Computed values

[r2SCAN] RuAgRbF6 [#149]: hole effective mass m_h* in the (001) plane = 15 m_0, effective mass of holes in the c direction = 42 m_0
[r2SCAN] SrTaRh2 [P4/mmm]: average volume per atom = 19.5 Å³/atom
[r2SCAN+rVV10] Sc6BeBr10 [#2]: avg. Bader vol. (Be) = 23.2 Å3, avg. Bader vol. (Sc) = 12.1 Å3, avg. Bader vol. (Br) = 34.2 Å3
[r2SCAN] Ga2Pt2YSr [#164]: reflectivity (450 nm) = 40 %, reflectivity (550 nm) = 57 %, reflectivity (633 nm) = 64 %, reflectivity (650 nm) = 64 %
[r2SCAN] BiCaO2F [#11]: per-atom electron population of the occupied F(2p) states = 5.8, normalized first moment of the occupied F 2p projected density of states about the VBM = -3.14 eV
[r2SCAN] InRhSc4 [#216]: G = 37.2 GPa, elastic modulus = 96.8 GPa, Poisson coefficient = 0.30, theoretical density = 5.06 g/cm³, bulk modulus = 80.6 GPa, universal anisotropy index (5G_V/G_R + K_V/K_R − 6) = 0.04
[r2SCAN+rVV10] Sc2HoCs3Te6 [#12]: conduction-band density-of-states effective mass = 1.5 m_0, conduction-band effective DOS at 300 K = 4.4e+19 cm⁻³, splitting between the lowest and second-lowest conduction bands = 0.17 eV, m_h = 0.48 m_0, hole DOS effective mass = 0.99 m_0, N_v at 300 K = 2.5e+19 cm⁻³
[r2SCAN+U] FeCa2O3Cl [#129]: per-atom electron population of the occupied Fe(3d) states = 5.7, normalized first moment of the occupied Fe 3d projected density of states about the VBM = -5.31 eV, per-atom electron population of the occupied O(2p) states = 5.3, normalized first moment of the occupied O 2p projected density of states about the VBM = -2.54 eV, per-atom electron population of the occupied Cl(3p) states = 5.7, normalized first moment of the occupied Cl 3p projected density of states about the VBM = -2.98 eV
[r2SCAN+rVV10] ordered K2.5Li0.5As [#194]: electron effective mass in the ab plane = 0.20 m_0, effective electron mass in the c direction = 0.19 m_0
[r2SCAN] RuSnSe [#14], 119Sn Mössbauer spectrum: Sn IS vs. CaSnO3 or SnO2 = 2.23 mm/s, quadrupole splitting ΔE_Q of Sn = -2.38 mm/s, V_zz(Sn) = 28.1 ×10²¹ V/m², η_Q(Sn) = 0.36
[r2SCAN] ScZr2In [I4/mmm]: average Bader charge of Sc = 1.16 e, average Bader charge of Zr = 0.24 e, average Bader charge of In = -1.64 e
[r2SCAN] Mg23Ce6Si [#225]: DOS at the Fermi level = 0.66 per eV per atom